Formula; Symmetry; Case; Functional; Remark; Result
rutile GeO2; P42/mnm; N on O's site next to N on O's site, charge 0, spin 1, about C2h symmetry; DFT-HSE06; -; "net spin magnetization summed over all Ge sites -0.04 electrons; net spin magnetization summed over all N sites 1.80 electrons; net spin magnetization summed over all O sites 0.24 electrons"
diamond-cubic Ge; Fd3̄m; Pt_Ge center, expt. lattice, Q = -1, spin state S = 1/2, point symmetry ≈ Cs; DD-PBE0 on HSE06 geometries; sensitive to the k-mesh; "net spin magnetization summed over all Ge sites 0.79 electrons; net spin magnetization summed over all Pt sites 0.21 electrons"
monoclinic ZrO2; P21/c; Ge on Zr's site next to Sr on Zr's site, charge -1, spin 1/2, about C1 symmetry; DD-PBE0 on HSE06 geometries; this charge is never the stable one; "net spin magnetization summed over all Ge sites -0.01 electrons; net spin magnetization summed over all O sites 1.02 electrons; net spin magnetization summed over all Sr sites 0.01 electrons; net spin magnetization summed over all Zr sites -0.03 electrons"